DFT results

HSE run on rhombohedral NaPbF3 (space group R3c) finished: calculated least direct gap = 5.76 eV